Compound; Symmetry; Functional; Result
trigonal Ir2Pt2B; P3m1, no. 156; r2SCAN; "volumetric mass density 19.72 g/cc; formation energy with respect to competing phases 70 meV atom⁻¹; atomisation energy per atom 6.47 eV/atom; Fermi-level density of states 0.87 per eV per atom"
hexagonal ThCl3; P63/m, no. 176; r2SCAN+rVV10; "volumetric mass density 5.38 g/cc; atomisation energy per atom 4.94 eV/atom"
rhombohedral TlSbF6; R-3, no. 148; r2SCAN+rVV10; "volumetric mass density 5.95 g/cc; formation energy with respect to competing phases -167 meV atom⁻¹; atomisation energy per atom 3.81 eV/atom"
hexagonal Li3ZrB4H; P-6m2, no. 187; r2SCAN; "volumetric mass density 2.57 g/cc; atomisation energy per atom 4.67 eV/atom; Fermi-level density of states 0.092 per eV per atom"